cesium lithium chloride CsLiCl2 (space group P4/nmm), (1 0 0) slab, 12.1 Å thick
functional: DFT-LDA
remark: doubtful: it includes the strain energy of another functional's geometry
surface energy γ: 0.28 J/m²

tin niobium oxide SnNb2O6 (space group C2/c), (0 0 1) slab, 8.3 Å thick
functional: PET-OMAD-S (machine-learned potential)
surface energy γ: 0.73 J/m²

(0 1 0)-oriented Pt5NiGeSi2 surface (space group Amm2), 11.5 Å thick
functional: DFT (PBEsol)
surface energy γ: 1.74 J/m²

Co-Pd-Ni compound CoPd3Ni3 (space group Imm2), (1 1 0) slab, 10.6 Å thick
functional: PET-OMat-S (machine-learned potential)
surface energy γ: 1.55 J/m²

Nb-Pt-Pd compound NbPt2Pd6 (space group C2/m), (0 0 1) slab, 11.8 Å thick
functional: HSE06 hybrid DFT
remark: doubtful: it includes the strain energy of another functional's geometry
surface energy γ: 1.47 J/m²

CsIF (space group I4/mmm), (001) surface, 10.5 Å film
functional: DFT (PBEsol)
surface energy γ: 1.02 J/m²

CaAuZn3 (space group Cmcm), (110) surface, 5.1 Å film
functional: HSE06 hybrid DFT
remark: doubtful: it includes the strain energy of another functional's geometry
surface energy γ: 0.72 J/m²

Sr-Ca compound Sr5Ca (space group Pmmn), (0 1 0) slab, 12.5 Å thick
functional: r2SCAN+rVV10
surface energy γ: 0.53 J/m²

CsMnBiCl6 (space group P312), (11-20) surface, 13.7 Å film
functional: HISS
remark: doubtful: it includes the strain energy of another functional's geometry
surface energy γ: 0.15 J/m²

potassium beryllium oxide K2BeO2 (space group P2_1/c), (0 1 0) slab, 5.7 Å thick
functional: DFT (PBEsol)
surface energy γ: 0.39 J/m²

(1 0 1)-oriented BaAlSiF surface (space group P4/nmm), 11.5 Å thick
functional: r2SCAN+SOC
remark: doubtful: it includes the strain energy of another functional's geometry
surface energy γ: 0.67 J/m²

potassium uranium fluoride K2UF6 (space group P-62m), (10-10) slab, 5.7 Å thick
functional: DFT (PBEsol)
surface energy γ: 0.32 J/m²

Nb-Ir-Cu compound NbIr2Cu (space group I4/mmm), (1 0 0) slab, 3.9 Å thick
functional: r2SCAN meta-GGA
surface energy γ: 2.90 J/m²

Ag-Al compound Ag8Al3 (space group C2/m), (0 0 1) slab, 10.1 Å thick
functional: MACE-MPA-0 (machine-learned potential)
surface energy γ: 1.00 J/m²

Y5ScAl4 (space group P4/mmm), (110) surface, 7.5 Å film
functional: WC
remark: doubtful: it includes the strain energy of another functional's geometry
surface energy γ: 1.31 J/m²

francium copper arsenide FrCuAs (space group C2/m), (0 1 0) slab, 8.3 Å thick
functional: PET-MAD-S 1.6 (machine-learned potential)
surface energy γ: 0.69 J/m²

V-Ru compound VRu3 (space group P6_3/mmc), (10-10) slab, 14.0 Å thick
functional: PET-MAD-S 1.6 (machine-learned potential)
surface energy γ: 2.68 J/m²

gadolinium palladium antimonide GdPdSb (space group P6_3mc), (10-10) slab, 15.8 Å thick
functional: HSE06 hybrid DFT
remark: doubtful: it includes the strain energy of another functional's geometry
surface energy γ: 1.24 J/m²

Zr4InGeN2 (space group P-6m2), (11-20) surface, 4.9 Å film
functional: HISS
remark: doubtful: it includes the strain energy of another functional's geometry
surface energy γ: 1.76 J/m²

beryllium zinc telluride BeZnTe2 (space group Pna2_1), (0 1 0) slab, 8.2 Å thick
functional: MACE-MPA-0+D3(BJ) (machine-learned potential)
surface energy γ: 0.47 J/m²

scandium titanium oxide ScTiO (space group P4/nmm), (1 1 0) slab, 8.9 Å thick
functional: SevenNet-l3i5 (machine-learned potential)
surface energy γ: 0.65 J/m²

vanadium sulfide V3S4 (space group C2/m), (1 1 0) slab, 9.2 Å thick
functional: r2SCAN meta-GGA
remark: not the ground state; doubtful: it includes the strain energy of another functional's geometry
surface energy γ: 0.81 J/m²

Mn-Pt-Ni compound Mn2Pt6Ni (space group Fmmm), (0 0 1) slab, 11.6 Å thick
functional: HSE06 hybrid DFT
remark: not the ground state; doubtful: it includes the strain energy of another functional's geometry
surface energy γ: 1.87 J/m²

(1 1 0)-oriented Mg2STe surface (space group I-42d), 8.6 Å thick
functional: r2SCAN meta-GGA
surface energy γ: 0.49 J/m²